Calculated properties

formula & symmetry & system & functional & remark & result \\
\hline
the aqueous cleavage of the Si-N bond of Si(NH2)3-NHSi(OH)3 (a cluster model of silicon nitride) by OH⁻ & - & 3 further explicit waters, etchant at 1 mol/L, associative path & ωB97M-V/C-PCM//B3LYP-D4 & this method missed its lab check; in ωB97M-V/SMD it lies below a neighboring minimum, so is no barrier from that side & Gibbs free energy of TS2 (2 H transfers) relative to the separated reactants at 25 °C 35.7 kJ/mol; ΔG‡ of TS4 (H transfer) measured from the separated reactants at 25 °C 20.8 kJ/mol \\
beta-Si3N4 & - & silicon–nitrogen divacancy (V_Si–V_N), charge +1, spin 1, on the N site with 3 Si at a mean 1.73 Å, about C1 symmetry, nucleus: N with 2 Si at 1.71 to 1.72 Å, 3.02 Å from the atom with the most spin & PBEsol on HSE06 geometries & - & ¹⁴N isotropic hyperfine coupling constant 13.0 MHz; nitrogen-14 anisotropic hyperfine parameter (A∥ − a)/2 14.4 MHz; ¹⁴N nuclear quadrupole coupling constant 3.18 MHz; spin density integrated over the atom's Voronoi cell 0.614 electrons \\
the gas-phase ion-pair formation e⁻ + nBu → nPr⁺ (rearranged) + CH2⁻ + e⁻ & - & parent molecule: butyl radical & r2SCAN-D4//ωB97X-D3(BJ) & not checked against measurements & thermochemical threshold at 0 K 10.66 eV \\
the gas-phase dissociative ionization e⁻ + Pt(CO)2(PH3) → Pt(CO)2 + PH3⁺ + 2 e⁻ & - & - & r2SCAN-D4//ωB97X-D3(BJ) & not checked against measurements & thermochemical threshold at 0 K 10.71 eV \\
reaction MoH2(Cp)* → MoH(Cp)* + H* on Mo(111) & - & - & optB88-vdW//rev-vdW-DF2 & this method puts whole depositions too far uphill & Δ_rE for separately adsorbed species -0.14 eV \\
initially clean α-Al2O3(0001) surface with 2.9 O atoms per nm² each replaced by 2 F & - & 1.37 nm² cell & r2SCAN+rVV10 & from a provisional projection & average Al-O back-bond ICOHP before surface modification (bonds that stay intact, surface Al that receives 1 added F) -5.41 eV; average Al-O back-bond ICOHP after surface modification (unbroken bonds, surface Al with 1 added F) -5.23 eV \\
the reaction CH3C(CH2)(CH3)NH2* → CH3C(CH)(CH3)NH2* + H* on Cu(111) & - & - & optB88-vdW//rev-vdW-DF2 & not checked against measurements & Δ_rE for separately adsorbed species 0.71 eV \\
pristine MgO(100) & - & surface O atom (bonded to 5 Mg, and to Al of the adsorbate; 0.2 Å above the adsorbate-free surface's top heavy atom) beside intact adsorbed AlMe3, coverage 0.71 per nm² & r2SCAN on r2SCAN+rVV10 geometries & - & Bader effective charge of oxygen in the ground state -1.72 e; Bader atomic charge q(O) in the core-hole final state, hole charge counted -0.99 e \\
the gas-phase dissociative electron attachment e⁻ + tBuCHO → (CH3)3CCO⁻ + H & - & parent molecule: 2,2-dimethylpropanal & PBE0-D3(BJ)//ωB97X-D3(BJ) & not checked against measurements & thermochemical threshold at 0 K 3.33 eV \\
4H-SiC & P63mc & V on C's site, 4H polytype, quasi-cubic (k) C site, neutral, 3 unpaired electrons, V relaxed off the site, like an interstitial beside a vacancy & DFT (r2SCAN) & - & shortest V–C distance among the neighbors of V and of its initial site 2.19 angstrom; longitudinal spring constant between vanadium and its nearest carbon atom among the neighbors of its relaxed and initial positions 6.7 eV/Å²; V–Si distance for the 3 nearest Si atoms among the neighbors of V and of its initial site 2.19 angstrom; V–Si bond-stretching force constant k (3 closest Si among the neighbours of V and of its original site) 14.9 eV/Å²; length of each of the 2nd through 3rd shortest V–C contacts, counting neighbors of V and of its unrelaxed position 2.20 angstrom; V–C stretching force constant for the 2nd to 3rd nearest C atoms among the neighbors of V and of its initial site 6.1 eV/Å² \\
Al2O3 on Si(001) & - & Al atom (bonded to 5 O at 1.79 to 2.04 Å; 1.9 Å into the amorphous Al2O3 from the interface) in a stack & hybrid DFT (HSE06) & one small model of the interface & q_Al (IAO, ground state) 1.35 e \\
aqueous etching reaction in which HF acts with HCl to split the Si–N bond of Si(NHSiH3)2F-NHSiH3 (a model cluster for Si3N4) & - & 3 further explicit waters, etchant at 1 mol/L, its parts already together, an alternative to the lowest path found, associative path & LC-ωPBE-D3(BJ)/SMD//B3LYP-D4 & this method missed its lab check; ωB97M-V's Si-N barriers are far below those from measured etch rates & free energy of activation ΔG_act (25 °C, max. rise from reactants or any prior minimum) 49.6 kJ/mol \\